r²SCAN run on amorphous form of InGaZnO₄, O atom (bonded to 1 Ga and 2 Zn; 1.80 Å from the defect) at interstitial H (charge +1; as a hydroxyl; nearest metals Ga at 2.5 Å, Zn at 2.6 Å, Zn at 2.7 Å, In at 2.7 Å and Zn at 3.1 Å) (remark: such values missed their lab check; a learned potential made the glass) finished: ¹⁷O C_Q = -2.44 MHz, asymmetry parameter η of the electric field gradient tensor = 0.37